We ran SevenNet-l3i5 (machine-learned potential) on Bi4Se3O4 (space group Amm2) and found that its ΔE_f is -0.86 eV per atom.